Calculated properties

1. rock salt SnSb: GGA-PBEsol ξ0 (clean limit) 738 nm, twice the first moment of the Eliashberg function α²F(ω) 79 meV², relative spread of the superconducting gap Δk across the Fermi surface 35 %, London penetration depth λL in the clean limit 28 nm, logarithmically averaged phonon energy ħω_log 10.2 meV